MACE-MPA-0 (machine-learned potential) gives ordered Si2.5Ge0.5Sb4 (space group Pm, #6) (+1% uniaxial strain along [100]) an energy relative to the unstrained structure of 0.183 meV/atom and a σ (uniaxial, tension positive) of 0.182 GPa.
PBEsol gives In2AlAsSb2 (space group F222, #22) (-1.5% biaxial strain in the (001) plane) (remark: doubtful) an energy relative to the unstrained structure of 3.893 meV/atom.
MACE-MPA-0 (machine-learned potential) predicts that Ag5CuSn2 (space group Pmm2) (+0.75% uniaxial strain along [100]) has an energy relative to the unstrained structure of 0.172 meV/atom and a σ (uniaxial, tension positive) of 0.382 GPa.
PBE+D4 gives rock-salt AlN (+1.6% biaxial strain in the (111) plane) an energy relative to the unstrained structure of 9.273 meV/atom and an average in-plane normal stress (+ tensile, − compressive) of 10.95 GPa.